pyrochlore dysprosium ruthenate was studied in DFT-r2SCAN, where its mean atomic volume equals 12 Å³ per atom. Within DFT-r2SCAN, Fe5Co2Ni3 (C2/m) is found to have a mean atomic volume of 11 Å³ per atom. Within DFT-r2SCAN, Y2CF (P2/m) is found to have a mean atomic volume of 18 Å³ per atom. Within DFT-r2SCAN, PdCu6Au12 (R-3, rhombohedral) is found to have a mean atomic volume of 16 Å³ per atom.